Computed values

free-standing (-111) slab of monoclinic (P21/c) Hf0.5Zr0.5O2 with 5 cation layers, Hf/Zr in alternate layers, double-sided adsorption, 1 H2O per side, cell area 44 Å² by one-shot HSE06 on r2SCAN+rVV10 orbitals and geometries (remark: not checked against measurements; sensitive to the arrangement of H) -> ionisation energy change ΔIE from the bare film (bulk band-edge reference, two-face average) -0.48 eV
free-standing (010) slab of monoclinic (P21/c) HfO2 with 6 cation layers, adsorbate density 2 HCl/26 Å² on each face by one-shot HSE06 on r2SCAN+rVV10 orbitals and geometries (remark: not checked against measurements; sensitive to the arrangement of H) -> ionisation energy change ΔIE from the bare film (bulk band-edge reference, two-face average) 0.18 eV